Relaxed structures from a DFT study of Hf on Al's site next to Hf on Al's site in Al2O3 (R-3c)

They can include metastable forms and reference structures, such as a clean host or a free molecule. Learned potentials proposed many of the starting structures, and made any amorphous part.

A periodic cell (Al74Hf2O114, charge +1, net moment 1 μB), relaxed in HSE06:
190
Lattice="4.7529 10.9763 -4.3267 7.1293 -9.6043 -4.3267 -11.8822 -1.372 -4.3267" pbc="T T T"
O -0.732 -1.486 -11.905
O 1.65 0.115 -11.899
O -0.912 1.372 -11.899
Al 0 -0.009 -11.072
Al -0.001 -2.752 -10.583
Al -2.377 1.375 -10.58
Al 2.376 1.372 -10.576
O 0.716 -1.27 -9.761
O 5.494 1.256 -9.762
O 0.918 4.13 -9.761
O -1.646 -5.369 -9.73
O -3.825 -4.118 -9.738
O 0.918 -4.12 -9.734
O -1.648 -2.857 -9.741
O 3.103 -2.864 -9.741
O -4.023 -1.265 -9.748
O 5.489 -1.264 -9.745
O -1.464 -0.006 -9.745
O 3.294 0.002 -9.716
O -4.017 1.26 -9.73
O 0.731 1.262 -9.716
O -1.655 2.861 -9.741
O 3.103 2.852 -9.716
O -3.826 4.116 -9.727
O -1.651 5.381 -9.734
Al -4.754 -5.481 -8.889
Al -0.001 -5.487 -8.89
Al -2.39 -1.386 -8.904
Al 2.363 -1.405 -8.921
Al 7.148 -1.376 -8.904
Al -4.731 2.748 -8.879
Al 4.788 2.75 -8.921
Al -0.023 2.772 -8.921
Al -2.375 6.86 -8.89
Al -0.06 -0.019 -8.45
Al 4.799 -0.042 -8.45
Al 2.389 4.177 -8.45
Al -4.753 -8.224 -8.399
Al -2.377 -4.12 -8.417
Al 2.37 -4.14 -8.413
Al -4.742 0.008 -8.414
Al 9.509 0.002 -8.417
Al -2.395 4.133 -8.413
Al -4.761 8.229 -8.399
O -0.926 -9.604 -7.572
O -3.102 -8.348 -7.572
O -0.733 -6.757 -7.572
O -5.483 -6.747 -7.566
O -3.298 -5.484 -7.578
O 1.449 -5.5 -7.57
O -5.482 -4.236 -7.571
O -0.732 -4.237 -7.574
O 4.018 -4.228 -7.569
O 1.643 -2.688 -7.565
O -3.105 -2.642 -7.579
O 6.407 -2.633 -7.581
O -5.627 -1.402 -7.581
O -0.942 -1.383 -7.582
O 3.829 -1.392 -7.588
O 8.593 -1.368 -7.579
O 1.565 -0.266 -7.606
O -3.108 -0.116 -7.581
O 6.421 -0.124 -7.582
O -5.463 1.495 -7.567
O -0.744 1.496 -7.588
O 4.2 1.489 -7.606
O 8.787 1.485 -7.574
O -3.295 2.75 -7.568
O 6.259 2.767 -7.565
O 1.363 2.894 -7.606
O -5.471 4.01 -7.561
O -0.774 4.037 -7.565
O 4.044 4.013 -7.588
O 8.791 4.006 -7.57
O -7.85 5.603 -7.571
O -3.112 5.611 -7.57
O 1.649 5.623 -7.582
O -5.674 6.858 -7.566
O -0.927 6.868 -7.574
O -3.109 8.129 -7.572
Hf 2.376 1.372 -6.78
Al -7.124 -6.862 -6.726
Al -2.385 -6.856 -6.746
Al 2.372 -6.864 -6.726
Al -4.74 -2.763 -6.73
Al -0.022 -2.755 -6.737
Al 4.772 -2.757 -6.735
Al 9.515 -2.723 -6.73
Al -7.083 1.412 -6.694
Al -2.397 1.362 -6.735
Al 7.149 1.359 -6.738
Al -4.755 5.494 -6.726
Al 0 5.513 -6.738
Al 4.754 5.511 -6.735
Al -2.369 9.609 -6.746
Al 2.383 -9.6 -6.256
Al -4.76 -5.484 -6.256
Al 0.002 -5.489 -6.254
Al 2.375 -1.501 -6.258
Al -2.398 -1.383 -6.266
Al 7.149 -1.384 -6.266
Al -0.112 2.809 -6.258
Al 4.865 2.808 -6.258
Al -2.379 6.859 -6.254
Al 2.377 6.884 -6.266
Al 4.735 -5.483 -6.242
Al -7.095 -1.379 -6.223
Al -9.518 2.777 -6.223
Al -4.74 2.756 -6.242
Al 7.133 6.843 -6.242
O 3.109 -8.121 -5.407
O 0.928 -6.857 -5.414
O 5.666 -6.856 -5.401
O -1.65 -5.59 -5.418
O 3.101 -5.605 -5.401
O 7.847 -5.591 -5.383
O -8.778 -4.013 -5.401
O -4.027 -4.004 -5.414
O 0.723 -4.012 -5.403
O 5.483 -4.016 -5.406
O -6.204 -2.751 -5.403
O 3.31 -2.794 -5.4
O -1.461 -2.744 -5.422
O -8.779 -1.479 -5.428
O -4.03 -1.489 -5.412
O 0.717 -1.496 -5.409
O 5.514 -1.524 -5.417
O 3.205 -0.068 -5.409
O -6.39 0.115 -5.383
O -1.701 0.103 -5.417
O -8.589 1.369 -5.428
O -3.844 1.375 -5.406
O 0.714 1.374 -5.409
O 5.689 1.37 -5.409
O -6.395 2.637 -5.4
O -1.699 2.646 -5.4
O 3.208 2.81 -5.409
O -4.029 4.233 -5.4
O 0.722 4.242 -5.409
O 5.517 4.264 -5.4
O -1.46 5.496 -5.403
O 3.315 5.537 -5.417
O 0.73 6.754 -5.422
O 5.488 6.757 -5.406
O 3.102 8.351 -5.412
O 0.922 9.606 -5.414
Al 4.751 -8.233 -4.563
Al -2.383 -4.098 -4.577
Al 2.368 -4.137 -4.553
Al -0.114 -0.06 -4.56
Al 4.861 -0.069 -4.56
Al -9.506 0 -4.568
Al -4.747 -0.003 -4.563
Al -2.391 4.134 -4.553
Al 2.381 4.245 -4.56
Al 4.747 8.228 -4.563
Al 2.4 -6.853 -4.087
Al 0.001 -2.758 -4.088
Al 4.751 -2.773 -4.08
Al -4.757 -2.742 -4.091
Al -7.123 1.368 -4.072
Al -2.401 1.388 -4.08
Al -0.013 5.494 -4.088
Al 4.778 5.502 -4.08
Hf 2.376 1.372 -4.039
O -0.924 -4.111 -3.254
O -3.113 -2.851 -3.252
O -5.477 -1.262 -3.251
O -0.777 -1.287 -3.254
O 1.65 5.432 -3.254
O 1.652 -5.382 -3.242
O 3.831 -4.128 -3.234
O 1.649 -2.877 -3.24
O 4.041 -1.271 -3.23
O 1.361 -0.148 -3.212
O -3.304 0.005 -3.244
O -5.479 1.262 -3.239
O -0.746 1.252 -3.23
O 4.2 1.254 -3.212
O -3.114 2.862 -3.234
O 1.567 3.011 -3.212
O -0.941 4.127 -3.24
O 3.832 4.136 -3.23
Al -2.4 -1.374 -2.403
Al 2.387 -1.432 -2.368
Al -0.058 2.765 -2.368
Al -0.024 -0.026 -1.897
O 0.918 -1.384 -1.057
O -1.657 -0.112 -1.076
O 0.731 1.482 -1.101

A periodic cell (Al74Hf2O114, net moment 2 μB), relaxed in HSE06:
190
Lattice="4.7529 10.9763 -4.3267 7.1293 -9.6043 -4.3267 -11.8822 -1.372 -4.3267" pbc="T T T"
O -0.729 -1.48 -11.898
O 1.649 0.112 -11.899
O -0.93 1.377 -11.883
Al -0.002 -0.002 -11.06
Al 0.005 -2.742 -10.576
Al -2.372 1.374 -10.572
Al 2.378 1.366 -10.584
O 5.495 -1.263 -9.751
O 3.303 -0.016 -9.767
O 5.499 1.251 -9.778
O 3.103 2.855 -9.751
O -1.657 -5.358 -9.691
O -3.839 -4.09 -9.695
O 0.918 -4.118 -9.733
O -1.642 -2.852 -9.731
O 3.093 -2.856 -9.745
O -4.006 -1.267 -9.747
O 0.725 -1.261 -9.744
O -1.455 -0.004 -9.74
O -4.013 1.257 -9.735
O 0.728 1.259 -9.741
O -1.655 2.858 -9.74
O -3.828 4.115 -9.734
O 0.923 4.118 -9.73
O -1.658 5.384 -9.724
Al -4.78 -5.453 -8.852
Al 0.007 -5.485 -8.881
Al -2.371 -1.374 -8.895
Al 2.378 -1.375 -8.916
Al 7.143 -1.375 -8.898
Al -4.74 2.738 -8.89
Al -0.006 2.748 -8.912
Al 4.761 2.726 -8.949
Al -2.377 6.865 -8.891
Al 4.779 -0.035 -8.455
Al -4.762 -8.214 -8.358
Al -2.379 -4.114 -8.391
Al 2.37 -4.115 -8.412
Al -4.744 -0.002 -8.418
Al -0.008 -0.003 -8.426
Al 9.513 -0.001 -8.418
Al -2.383 4.121 -8.416
Al 2.39 4.114 -8.418
Al -4.76 8.233 -8.409
O 4.078 1.452 -7.693
O -0.924 -9.606 -7.577
O -3.104 -8.343 -7.556
O -0.729 -6.748 -7.566
O 1.454 -5.484 -7.568
O -5.496 -4.225 -7.556
O -0.726 -4.227 -7.563
O 4.006 -4.222 -7.561
O -3.094 -2.633 -7.562
O 1.641 -2.637 -7.576
O 6.388 -2.616 -7.566
O -5.629 -1.403 -7.588
O -0.919 -1.37 -7.574
O 3.838 -1.398 -7.612
O 8.588 -1.364 -7.571
O -3.105 -0.118 -7.578
O 1.656 -0.13 -7.617
O 6.416 -0.12 -7.587
O -5.45 1.494 -7.566
O -0.759 1.481 -7.605
O 8.79 1.48 -7.576
O -3.292 2.748 -7.571
O 1.452 2.736 -7.593
O 6.251 2.727 -7.599
O -5.452 4.014 -7.568
O -0.743 4.002 -7.597
O 4.069 4.015 -7.622
O 8.772 4.004 -7.568
O -7.854 5.613 -7.566
O -3.107 5.606 -7.574
O -5.67 6.863 -7.561
O -0.925 6.861 -7.571
O -3.104 8.125 -7.583
O -5.5 -6.739 -7.529
O -3.304 -5.473 -7.54
O -7.956 2.827 -7.46
O 1.652 5.582 -7.55
Al 2.441 1.335 -6.87
Al 4.772 5.508 -6.755
Al -2.369 9.608 -6.752
Al -7.141 -6.861 -6.72
Al -2.38 -6.854 -6.723
Al 2.371 -6.862 -6.735
Al -4.741 -2.753 -6.727
Al -0.006 -2.746 -6.731
Al 4.745 -2.739 -6.729
Al 9.507 -2.714 -6.705
Al 7.162 1.346 -6.738
Al -7.076 1.412 -6.685
Al -2.396 1.361 -6.736
Al -4.746 5.496 -6.725
Al -0.031 5.483 -6.732
Al 2.387 -9.603 -6.26
Al -2.384 -1.38 -6.256
Al 2.374 -1.403 -6.275
Al 7.136 -1.377 -6.251
Al -0.055 2.705 -6.295
Al 4.869 2.738 -6.347
Al -2.389 6.869 -6.253
Al 2.38 6.883 -6.267
Al -4.762 -5.492 -6.228
Al 0.001 -5.486 -6.247
Al 4.719 -5.462 -6.242
Al -7.1 -1.368 -6.248
Al -4.734 2.755 -6.244
Al 7.144 6.863 -6.248
Al -9.572 2.781 -6.11
O 3.246 2.527 -5.689
O 3.178 0.033 -5.506
O 0.826 1.289 -5.52
O 3.408 5.598 -5.468
O 3.109 -8.12 -5.413
O 0.929 -6.865 -5.424
O 5.63 -6.843 -5.381
O -1.65 -5.6 -5.409
O 3.092 -5.596 -5.404
O -8.772 -3.995 -5.411
O -4.027 -4.009 -5.397
O 0.728 -4.008 -5.409
O 5.465 -3.996 -5.393
O 3.293 -2.753 -5.41
O -6.206 -2.745 -5.409
O -1.46 -2.746 -5.42
O -8.783 -1.466 -5.43
O -4.023 -1.49 -5.407
O 0.724 -1.497 -5.414
O 5.494 -1.5 -5.414
O -6.387 0.115 -5.383
O -1.679 0.102 -5.413
O -8.582 1.38 -5.388
O -3.839 1.368 -5.409
O 5.716 1.356 -5.437
O -6.372 2.635 -5.375
O -1.68 2.622 -5.414
O -4.026 4.234 -5.402
O 0.536 4.217 -5.437
O 5.498 4.222 -5.415
O -1.501 5.519 -5.392
O 0.733 6.732 -5.4
O 5.529 6.77 -5.396
O 3.105 8.354 -5.41
O 0.924 9.601 -5.416
O 7.803 -5.568 -5.288
Al 4.742 -8.235 -4.555
Al -2.371 -4.117 -4.571
Al 2.369 -4.115 -4.563
Al -9.521 0.002 -4.562
Al -4.747 -0.005 -4.564
Al -0.057 -0.043 -4.573
Al 4.806 -0.025 -4.594
Hf 2.38 4.031 -4.569
Al -2.386 4.118 -4.563
Al 4.753 8.233 -4.561
Al 2.386 -6.857 -4.099
Al -4.753 -2.749 -4.089
Al -0.001 -2.745 -4.093
Al 4.738 -2.742 -4.083
Al -7.124 1.369 -4.068
Al -2.39 1.379 -4.09
Hf 2.372 1.458 -4.084
Al -0.055 5.513 -4.06
Al 4.809 5.531 -4.081
O -0.917 -4.105 -3.275
O -5.473 -1.268 -3.256
O -0.777 -1.282 -3.258
O 4.019 -1.244 -3.254
O 1.66 -5.379 -3.249
O 3.828 -4.112 -3.238
O -3.112 -2.865 -3.243
O 1.647 -2.866 -3.244
O 1.344 -0.11 -3.186
O -3.302 0.001 -3.246
O -5.476 1.258 -3.24
O -0.747 1.266 -3.239
O 4.215 1.271 -3.216
O -3.117 2.859 -3.245
O -0.964 4.132 -3.217
O 1.574 5.456 -3.148
O 1.506 2.961 -2.965
Al -2.393 -1.375 -2.406
Al 2.372 -1.395 -2.387
Al -0.117 2.75 -2.306
Al -0.021 -0.02 -1.899
O 0.916 -1.383 -1.052
O -1.661 -0.109 -1.078
O 0.683 1.473 -1.032

A periodic cell (Al74Hf2O114, charge -1, net moment 1 μB), relaxed in HSE06:
190
Lattice="4.7529 10.9763 -4.3267 7.1293 -9.6043 -4.3267 -11.8822 -1.372 -4.3267" pbc="T T T"
O -0.73 -1.476 -11.896
O 1.649 0.112 -11.898
O -0.934 1.379 -11.877
Al -0.001 0 -11.058
Al 0.004 -2.742 -10.578
Al -2.372 1.375 -10.569
Al 2.379 1.366 -10.589
O 3.089 -2.858 -9.75
O 5.497 -1.263 -9.756
O 3.304 -0.02 -9.777
O 5.503 1.25 -9.787
O 3.103 2.854 -9.755
O -1.663 -5.354 -9.68
O -3.843 -4.076 -9.677
O 0.915 -4.12 -9.734
O -1.641 -2.848 -9.728
O -4.003 -1.264 -9.746
O 0.724 -1.262 -9.745
O -1.454 -0.004 -9.737
O -4.009 1.259 -9.733
O 0.727 1.259 -9.743
O -1.654 2.859 -9.738
O -3.825 4.12 -9.735
O 0.923 4.118 -9.727
O -1.658 5.387 -9.722
Al 4.762 2.723 -8.951
Al 0.002 -5.488 -8.885
Al -2.371 -1.372 -8.891
Al 2.379 -1.375 -8.919
Al 7.143 -1.379 -8.895
Al -4.741 2.742 -8.89
Al -0.005 2.748 -8.901
Al -2.379 6.868 -8.893
Al -4.781 -5.448 -8.847
Al 4.78 -0.04 -8.46
Al -4.763 -8.211 -8.356
Al -2.38 -4.113 -8.388
Al 2.37 -4.117 -8.416
Al -4.749 -0.001 -8.416
Al -0.003 0 -8.422
Al 9.512 -0.002 -8.417
Al -2.38 4.122 -8.414
Al 2.394 4.108 -8.407
Al -4.762 8.235 -8.417
O 4.084 1.446 -7.717
O -0.924 -9.606 -7.58
O -3.105 -8.342 -7.552
O -0.728 -6.747 -7.564
O 1.453 -5.484 -7.57
O -5.498 -4.225 -7.551
O -0.725 -4.226 -7.562
O 4.002 -4.224 -7.561
O -3.09 -2.63 -7.557
O 1.64 -2.64 -7.579
O 6.388 -2.617 -7.566
O -5.62 -1.409 -7.59
O -0.917 -1.368 -7.573
O 3.842 -1.412 -7.63
O 8.588 -1.359 -7.566
O -3.104 -0.116 -7.576
O 1.662 -0.134 -7.627
O 6.416 -0.121 -7.588
O -5.452 1.497 -7.566
O -0.76 1.481 -7.608
O 8.788 1.481 -7.575
O -3.292 2.75 -7.571
O 1.451 2.729 -7.596
O 6.255 2.727 -7.602
O -5.455 4.016 -7.573
O -0.745 4.002 -7.599
O 4.084 4.019 -7.643
O 8.771 4.005 -7.567
O -7.856 5.621 -7.567
O -3.11 5.607 -7.576
O -5.669 6.866 -7.558
O -0.925 6.858 -7.571
O -3.104 8.125 -7.587
O -5.504 -6.739 -7.52
O -3.305 -5.469 -7.53
O 1.654 5.579 -7.548
O -7.95 2.857 -7.442
Al 2.461 1.329 -6.856
Al 4.775 5.507 -6.759
Al -2.369 9.609 -6.756
Al -7.143 -6.86 -6.717
Al -2.38 -6.854 -6.719
Al 2.37 -6.863 -6.738
Al -4.739 -2.752 -6.726
Al -0.005 -2.746 -6.728
Al 4.746 -2.741 -6.732
Al 9.506 -2.714 -6.701
Al 7.16 1.347 -6.736
Al -7.1 1.42 -6.706
Al -2.39 1.364 -6.733
Al -4.75 5.493 -6.73
Al -0.031 5.477 -6.723
Al 2.389 -9.605 -6.263
Al -7.099 -1.362 -6.257
Al -2.38 -1.377 -6.251
Al 2.376 -1.402 -6.279
Al -0.032 2.697 -6.275
Al 4.867 2.747 -6.347
Al -2.391 6.868 -6.255
Al 2.389 6.861 -6.251
Al -4.761 -5.493 -6.224
Al 0 -5.488 -6.248
Al 4.721 -5.464 -6.244
Al 7.135 -1.376 -6.248
Al -4.741 2.752 -6.247
Al 7.147 6.873 -6.249
Al -9.592 2.788 -6.124
O 3.256 2.532 -5.727
O 3.202 0.018 -5.551
O 0.82 1.26 -5.538
O 3.443 5.6 -5.486
O 3.11 -8.121 -5.414
O 0.933 -6.867 -5.43
O 5.626 -6.843 -5.378
O -1.65 -5.601 -5.409
O 3.093 -5.597 -5.405
O -8.769 -3.987 -5.414
O -4.027 -4.009 -5.394
O 0.729 -4.012 -5.411
O 5.465 -3.995 -5.392
O 3.293 -2.757 -5.414
O -6.205 -2.742 -5.409
O -1.461 -2.749 -5.422
O -8.785 -1.463 -5.433
O -4.021 -1.491 -5.404
O 0.725 -1.505 -5.413
O 5.493 -1.5 -5.414
O -6.386 0.115 -5.382
O -1.676 0.1 -5.407
O -8.581 1.387 -5.384
O -3.839 1.366 -5.41
O 5.723 1.357 -5.44
O -6.37 2.635 -5.372
O -1.679 2.619 -5.414
O -4.027 4.232 -5.405
O 0.515 4.225 -5.436
O 5.516 4.223 -5.423
O -1.51 5.524 -5.39
O 0.734 6.736 -5.396
O 5.543 6.781 -5.395
O 3.103 8.352 -5.406
O 0.922 9.599 -5.415
O 7.797 -5.562 -5.263
Al 4.742 -8.235 -4.553
Al -2.369 -4.119 -4.563
Al 2.369 -4.114 -4.564
Al -9.525 0.008 -4.573
Al -4.75 -0.006 -4.566
Al -0.038 -0.038 -4.558
Al 4.79 -0.017 -4.6
Al -2.382 4.117 -4.564
Al 4.754 8.23 -4.561
Hf 2.361 4.003 -4.541
Al 2.386 -6.857 -4.101
Al -4.752 -2.753 -4.087
Al -0.002 -2.741 -4.092
Al 4.738 -2.737 -4.085
Al -7.126 1.368 -4.08
Al -2.39 1.374 -4.091
Hf 2.392 1.486 -4.112
Al -0.038 5.505 -4.053
Al 4.79 5.527 -4.095
O 1.664 -5.376 -3.253
O -0.913 -4.103 -3.283
O -5.473 -1.271 -3.258
O -0.791 -1.292 -3.258
O 4.018 -1.248 -3.257
O 3.83 -4.111 -3.239
O -3.114 -2.873 -3.239
O 1.649 -2.863 -3.247
O 1.309 -0.111 -3.168
O -3.306 -0.003 -3.245
O -5.476 1.257 -3.242
O -0.764 1.265 -3.23
O 4.237 1.262 -3.217
O -3.122 2.857 -3.247
O -0.971 4.131 -3.213
O 1.55 5.47 -3.103
O 1.495 2.956 -2.927
Al -2.395 -1.385 -2.405
Al 2.362 -1.373 -2.403
Al -0.115 2.741 -2.307
Al -0.023 -0.019 -1.895
O -1.665 -0.112 -1.073
O 0.912 -1.385 -1.044
O 0.668 1.469 -1.01

A periodic cell (Al74Hf2O114, charge +1, net moment 1 μB), relaxed in DD-r2SCAN (32.2% exact exchange):
190
Lattice="4.7188 10.8976 -4.2966 7.0782 -9.5354 -4.2966 -11.797 -1.3622 -4.2966" pbc="T T T"
O -0.727 -1.475 -11.821
O 1.638 0.114 -11.815
O -0.904 1.361 -11.815
Al 0 -0.01 -10.993
Al -0.001 -2.733 -10.51
Al -2.36 1.365 -10.507
Al 2.359 1.362 -10.504
O -1.634 -5.332 -9.661
O -3.799 -4.088 -9.67
O 0.91 -4.091 -9.666
O -1.636 -2.836 -9.672
O 3.08 -2.843 -9.673
O -3.993 -1.257 -9.68
O 0.711 -1.262 -9.693
O 5.45 -1.256 -9.676
O -1.454 -0.006 -9.676
O 5.455 1.247 -9.693
O -3.987 1.252 -9.661
O -1.643 2.839 -9.673
O -3.799 4.086 -9.659
O 0.91 4.101 -9.693
O -1.64 5.343 -9.666
O 3.269 0.003 -9.647
O 0.727 1.253 -9.647
O 3.081 2.829 -9.647
Al 2.346 -1.396 -8.857
Al 4.754 2.729 -8.857
Al -0.023 2.752 -8.857
Al -4.72 -5.442 -8.826
Al -0.001 -5.448 -8.827
Al -2.373 -1.376 -8.84
Al 7.096 -1.367 -8.84
Al -4.697 2.728 -8.816
Al -2.358 6.811 -8.827
Al -2.36 -4.091 -8.359
Al 2.353 -4.112 -8.355
Al -4.708 0.008 -8.356
Al -0.06 -0.02 -8.391
Al 4.765 -0.042 -8.391
Al 9.441 0.002 -8.359
Al -2.378 4.104 -8.355
Al 2.371 4.147 -8.391
Al -4.719 -8.165 -8.341
Al -4.727 8.169 -8.341
O 1.552 -0.267 -7.552
O 4.173 1.477 -7.552
O 1.351 2.876 -7.552
O -0.919 -9.536 -7.519
O -3.081 -8.287 -7.519
O -5.445 -6.7 -7.512
O -0.729 -6.71 -7.519
O 1.439 -5.462 -7.517
O -3.274 -5.445 -7.524
O -5.444 -4.205 -7.517
O -0.727 -4.207 -7.52
O 3.989 -4.197 -7.515
O 1.63 -2.672 -7.511
O -3.083 -2.624 -7.525
O 6.36 -2.615 -7.528
O -5.585 -1.392 -7.528
O -0.935 -1.374 -7.528
O 3.802 -1.383 -7.535
O 8.532 -1.358 -7.525
O -3.086 -0.115 -7.528
O 6.375 -0.123 -7.528
O -5.423 1.484 -7.514
O -0.74 1.484 -7.535
O 8.724 1.473 -7.52
O -3.271 2.73 -7.515
O 6.216 2.748 -7.511
O -5.432 3.981 -7.507
O -0.77 4.01 -7.511
O 4.014 3.984 -7.535
O 8.728 3.977 -7.517
O -7.794 5.562 -7.517
O -3.091 5.57 -7.517
O 1.636 5.582 -7.528
O -5.633 6.808 -7.512
O -0.92 6.819 -7.52
O -3.087 8.072 -7.519
Al -7.073 -6.813 -6.677
Al -2.368 -6.807 -6.697
Al 2.355 -6.816 -6.677
Al -4.706 -2.744 -6.682
Al -0.022 -2.737 -6.689
Al 4.737 -2.738 -6.686
Al 9.447 -2.703 -6.682
Al 7.099 1.349 -6.689
Al -2.381 1.352 -6.686
Hf 2.359 1.362 -6.729
Al -4.721 5.454 -6.677
Al 0 5.473 -6.689
Al 4.72 5.471 -6.686
Al -2.352 9.54 -6.697
Al -7.032 1.401 -6.647
Al 2.366 -9.532 -6.213
Al 0.002 -5.451 -6.21
Al -4.726 -5.445 -6.213
Al 4.701 -5.444 -6.198
Al 2.357 -1.493 -6.215
Al -7.044 -1.369 -6.18
Al -2.381 -1.374 -6.222
Al 7.098 -1.375 -6.222
Al -4.706 2.736 -6.198
Al -9.45 2.758 -6.18
Al -0.113 2.791 -6.215
Al 4.832 2.788 -6.215
Al -2.363 6.809 -6.21
Al 2.359 6.835 -6.222
Al 7.082 6.793 -6.198
O 3.087 -8.063 -5.369
O 0.921 -6.809 -5.376
O 5.625 -6.807 -5.362
O -1.638 -5.55 -5.379
O 3.079 -5.565 -5.362
O -8.715 -3.985 -5.362
O -3.998 -3.977 -5.376
O 0.718 -3.985 -5.365
O 5.445 -3.989 -5.368
O 3.286 -2.775 -5.362
O -6.16 -2.731 -5.365
O -1.452 -2.725 -5.383
O -8.716 -1.467 -5.391
O -4.001 -1.478 -5.373
O 0.712 -1.486 -5.371
O 5.475 -1.514 -5.378
O 3.186 -0.074 -5.371
O -1.69 0.1 -5.378
O -8.528 1.358 -5.391
O -3.818 1.365 -5.368
O 0.701 1.363 -5.371
O 5.649 1.36 -5.371
O -6.349 2.618 -5.362
O -1.688 2.628 -5.362
O 3.189 2.796 -5.371
O -4 4.202 -5.362
O 0.716 4.212 -5.371
O 5.479 4.233 -5.362
O -1.451 5.456 -5.365
O 3.291 5.499 -5.378
O 0.725 6.706 -5.383
O 5.45 6.71 -5.368
O 3.079 8.29 -5.373
O 0.914 9.537 -5.376
O 7.791 -5.55 -5.345
O -6.344 0.113 -5.345
Al 4.717 -8.175 -4.53
Al -2.366 -4.069 -4.543
Al 2.351 -4.108 -4.519
Al -0.115 -0.061 -4.527
Al 4.829 -0.069 -4.527
Al -9.438 0 -4.534
Al -4.713 -0.003 -4.529
Al -2.374 4.104 -4.519
Al 2.363 4.216 -4.527
Al 4.712 8.169 -4.529
Al 2.383 -6.804 -4.058
Al 4.717 -2.754 -4.052
Al -4.723 -2.722 -4.062
Al 0.001 -2.739 -4.059
Al -2.385 1.378 -4.052
Al -0.014 5.455 -4.059
Al 4.744 5.462 -4.052
Al -7.072 1.357 -4.044
Hf 2.359 1.362 -4.013
O 1.64 -5.344 -3.219
O -0.917 -4.082 -3.231
O 3.804 -4.099 -3.211
O 1.637 -2.857 -3.217
O -3.091 -2.83 -3.229
O -5.438 -1.254 -3.228
O -0.774 -1.279 -3.231
O 4.012 -1.264 -3.206
O 1.35 -0.15 -3.189
O -3.28 0.005 -3.221
O -0.741 1.243 -3.206
O 4.173 1.245 -3.189
O -5.44 1.253 -3.216
O -3.093 2.841 -3.211
O 1.554 2.991 -3.189
O -0.934 4.097 -3.217
O 3.806 4.106 -3.206
O 1.638 5.395 -3.231
Al -2.384 -1.365 -2.385
Al 2.369 -1.423 -2.35
Al -0.058 2.745 -2.35
Al -0.024 -0.027 -1.884
O -1.645 -0.111 -1.068
O 0.727 1.47 -1.094
O 0.91 -1.375 -1.048
